First-principles data

An In atom (bonded to 5 O; 2.85 Å from the defect) at interstitial H (charge -1; as a hydroxyl; nearest metals In at 2.6 Å, Zn at 2.8 Å, In at 2.8 Å, In at 2.9 Å and In at 3.0 Å) in amorphous In-Ga-Zn oxide (In:Ga:Zn = 3:1:1) was studied in r²SCAN (remark: such values missed their lab check, which had only other elements; a learned potential made the glass; it may ionize in a larger cell; metals trap two of the electrons, and in HSE06 such forms are almost never as stable as charge +1; includes a lasting rearrangement of the glass), where its quadrupole coupling C_Q of ¹¹⁵In equals -303 MHz and its field-gradient asymmetry η equals 0.32.
An In atom (bonded to 6 O; 3.99 Å from the defect) at interstitial H (charge -1; as H on metal; nearest metals Zn at 1.6 Å, Zn at 1.8 Å, Zn at 3.0 Å, Zn at 3.6 Å and Ga at 3.7 Å) in amorphous In-Ga-Zn oxide (In:Ga:Zn = 3:1:2) was studied in r²SCAN (remark: such values missed their lab check, which had only other elements; a learned potential made the glass; usually not the lowest form at this charge; includes a lasting rearrangement of the glass), where its quadrupole coupling C_Q of ¹¹⁵In equals -315 MHz and its field-gradient asymmetry η equals 0.30.
Within r²SCAN, an In atom (bonded to 6 O; 3.85 Å from the defect) at an O vacancy (charge +2; the missing O was bonded to 4 In; nearest metals In at 2.0 Å, In at 2.2 Å, In at 2.3 Å, In at 2.3 Å and Ga at 3.4 Å) in amorphous InGaZnO_x (In/Ga/Zn molar ratio 10/1/1) (remark: such values missed their lab check, which had only other elements; a learned potential made the glass) is found to have a quadrupole coupling C_Q of ¹¹⁵In of -197 MHz and a field-gradient asymmetry η of 0.52.
Within r²SCAN, an In atom (bonded to 6 O; 3.01 Å from the defect) at interstitial H (charge +1; as a hydroxyl; nearest metals Ga at 2.4 Å, In at 2.8 Å, Ga at 2.8 Å, In at 3.0 Å and Ga at 3.1 Å) in amorphous indium-gallium oxide (1:2 In:Ga) (remark: such values missed their lab check, which had only other elements; a learned potential made the glass) is found to have a quadrupole coupling C_Q of ¹¹⁵In of -339 MHz and a field-gradient asymmetry η of 0.09.
Within HSE06 on r2SCAN geometries, an In atom (bonded to 5 O; 2.97 Å from the defect) at an O vacancy (charge +2; the missing O was bonded to 4 In; nearest metals In at 2.2 Å, In at 2.2 Å, In at 2.4 Å, In at 2.4 Å and In at 3.0 Å) in amorphous indium-zinc oxide (5:1 In:Zn) (remark: such values missed their lab check, which had only other elements; a learned potential made the glass) is found to have a quadrupole coupling C_Q of ¹¹⁵In of 183 MHz.
Within r²SCAN, an In atom (bonded to 6 O; 3.80 Å from the defect) at an O vacancy with one H 2.4 Å away (charge -1; as H on metal; the missing O was bonded to 1 In and 2 Zn; the metals nearest to the vacant site are Zn at 1.5 Å, Zn at 1.6 Å, In at 2.4 Å, Zn at 2.8 Å and Zn at 2.9 Å) in amorphous InGaZnO_x (In/Ga/Zn molar ratio 5/1/6) (remark: such values missed their lab check, which had only other elements; a learned potential made the glass; it may ionize in a larger cell; metals trap two of the electrons, and in HSE06 such forms are almost never as stable as charge +1) is found to have a quadrupole coupling C_Q of ¹¹⁵In of 133 MHz and a field-gradient asymmetry η of 0.16.
Within LAK on r2SCAN geometries, an In atom (bonded to 6 O; 3.25 Å from the defect) at interstitial H (charge -1; as H on metal; nearest metals Zn at 1.7 Å, Zn at 1.7 Å, Zn at 2.5 Å, Zn at 2.7 Å and In at 3.0 Å) in amorphous InGaZnO_x (In/Ga/Zn molar ratio 2/1/3) (remark: such values missed their lab check, which had only other elements; a learned potential made the glass; usually not the lowest form at this charge; includes a lasting rearrangement of the glass) is found to have a quadrupole coupling C_Q of ¹¹⁵In of 105 MHz.
Within LAK on r2SCAN geometries, an In atom (bonded to 6 O; 3.26 Å from the defect) at interstitial H (charge -1; as a hydroxyl; nearest metals Ga at 2.4 Å, In at 2.7 Å, In at 2.7 Å, In at 2.9 Å and In at 3.1 Å) in amorphous InGaZnO_x (In/Ga/Zn molar ratio 4/1/1) (remark: such values missed their lab check, which had only other elements; a learned potential made the glass; metals trap two of the electrons, and in HSE06 such forms are almost never as stable as charge +1; includes a lasting rearrangement of the glass) is found to have a quadrupole coupling C_Q of ¹¹⁵In of 121 MHz.
An In atom (bonded to 6 O at 2.12 to 2.33 Å) in amorphous indium-gallium oxide (1:1 In:Ga) (sample 6, generated by quenching, no defect introduced) was studied in HSE06 on r2SCAN geometries (remark: such values missed their lab check, which had only other elements; a learned potential made the glass; the sign means little, as η is near 1), where its quadrupole coupling C_Q of ¹¹⁵In equals 163 MHz.
An In atom (bonded to 6 O; 3.81 Å from the defect) at an O vacancy (charge +2; the missing O was bonded to 4 In; nearest metals In at 2.4 Å, In at 2.4 Å, In at 2.6 Å, In at 2.7 Å and Ga at 3.3 Å) in amorphous In-Ga-Zn oxide (In:Ga:Zn = 3:2:1) was studied in LAK on r2SCAN geometries (remark: such values missed their lab check, which had only other elements; a learned potential made the glass; includes a lasting rearrangement of the glass), where its quadrupole coupling C_Q of ¹¹⁵In equals -336 MHz.
Within r²SCAN, an In atom (neighbours O at 2.08, 2.15, 2.19, 2.25 and 2.61 Å; H at 1.82 Å; nearest metal In at 3.04 Å; 1.82 Å from the defect) at interstitial H (charge -1; as H on metal; nearest metals In at 1.8 Å, In at 1.9 Å, Zn at 2.6 Å, In at 3.2 Å and Zn at 3.5 Å) in amorphous indium-zinc oxide (2:1 In:Zn) (remark: such values missed their lab check, which had only other elements; a learned potential made the glass; usually not the lowest form at this charge) is found to have a quadrupole coupling C_Q of ¹¹⁵In of 319 MHz and a field-gradient asymmetry η of 0.17.
An In atom (bonded to 6 O; 2.77 Å from the defect) at interstitial H (charge +1; as a hydroxyl; nearest metals Zn at 2.4 Å, In at 2.7 Å, In at 2.7 Å, In at 2.8 Å and Zn at 2.9 Å) in amorphous InGaZnO_x (In/Ga/Zn molar ratio 2/1/2) was studied in LAK on r2SCAN geometries (remark: such values missed their lab check, which had only other elements; a learned potential made the glass), where its quadrupole coupling C_Q of ¹¹⁵In equals -322 MHz.
An In atom (bonded to 6 O; to 7 O without the defect; 2.64 Å from the defect) at an O vacancy holding one H (charge +1; as H on metal; the missing O was bonded to 4 In; nearest metals In at 2.0 Å, In at 2.2 Å, In at 2.3 Å, In at 2.6 Å and In at 3.6 Å) in amorphous indium-gallium oxide (2:1 In:Ga) was studied in LAK on r2SCAN geometries (remark: such values missed their lab check, which had only other elements; a learned potential made the glass), where its quadrupole coupling C_Q of ¹¹⁵In equals -235 MHz.
Within LAK on r2SCAN geometries, an In atom (bonded to 5 O; 3.96 Å from the defect) at interstitial H (charge +1; as a hydroxyl; nearest metals Ga at 2.4 Å, In at 2.8 Å, Ga at 2.8 Å, Ga at 3.0 Å and In at 3.1 Å) in amorphous InGaZnO_x (In/Ga/Zn molar ratio 1/4/1) (remark: such values missed their lab check, which had only other elements; a learned potential made the glass) is found to have a quadrupole coupling C_Q of ¹¹⁵In of 392 MHz.
Within HSE06 on r2SCAN geometries, an In atom (bonded to 5 O at 2.03 to 2.32 Å) in In2O3 in the amorphous phase (sample 7, generated by quenching, no defect introduced) (remark: such values missed their lab check, which had only other elements; a learned potential made the glass) is found to have a quadrupole coupling C_Q of ¹¹⁵In of -261 MHz.
An In atom (bonded to 5 O; 3.29 Å from the defect) at an O vacancy holding one H (charge +1; as H on metal; the missing O was bonded to 1 In and 2 Ga; nearest metals Ga at 1.8 Å, Ga at 2.2 Å, In at 3.3 Å, In at 3.4 Å and Ga at 3.5 Å) in amorphous In-Ga-Zn oxide (In:Ga:Zn = 1:2:1) was studied in r²SCAN (remark: such values missed their lab check, which had only other elements; a learned potential made the glass), where its quadrupole coupling C_Q of ¹¹⁵In equals 292 MHz and its field-gradient asymmetry η equals 0.43.